Simulation summary

According to MS-PBEl, HfZrIr2Sn2 (Pmn21) (remark: doubtful: it includes the strain energy of another functional's geometry) has an energy of mixing from HfIrSn and ZrIrSn in the Pnma structure of 0.677 meV/atom.